Computed values

Task: estimate the r2SCAN+rVV10 result for CdCl5Cs3 (I4/mcm).
Answer: shortest Cd–Cl bond length 2.46 Å and shortest Cs–Cl bond length 3.36 Å

Task: estimate the r2SCAN+rVV10 result for CeNaNiSe3 (P21/m).
Answer: shortest Ni–Se bond length 2.38 Å, shortest Ce–Se bond length 2.88 Å and shortest Na–Se bond length 3.00 Å

Task: estimate the r²SCAN result for Au4Cu3Mg2 (C2/m).
Answer: NN Cu–Cu separation 2.53 Å, shortest Cu–Au bond length 2.66 Å and shortest Mg–Au bond length 2.74 Å

Q: What does r²SCAN give for GdNaO8S2 (P21/m)?
A: The shortest S–O bond length is 1.45 Å, the shortest Gd–O bond length is 2.31 Å and the shortest Na–O bond length is 2.32 Å.

Q: What does r²SCAN give for Mg3Ni7RhY (R3m)?
A: The NN Ni–Ni separation is 2.39 Å, the shortest Ni–Rh bond length is 2.53 Å, the shortest Mg–Ni bond length is 2.75 Å and the shortest Y–Rh bond length is 2.85 Å.

Task: estimate the r²SCAN result for Al2CuV (P4/mmm).
Answer: shortest Cu–Al bond length 2.64 Å and shortest V–Al bond length 2.64 Å

Task: estimate the r2SCAN+rVV10 result for AgAl2LiTe4 (I-4).
Answer: shortest Al–Te bond length 2.62 Å, shortest Li–Te bond length 2.73 Å and shortest Ag–Te bond length 2.79 Å

Q: What does r2SCAN+rVV10 give for As2Ba5OP (Cmc21)?
A: The shortest Ba–O bond length is 2.54 Å, the shortest As–P bond length is 3.21 Å, the shortest Ba–P bond length is 3.21 Å and the shortest Ba–As bond length is 3.22 Å.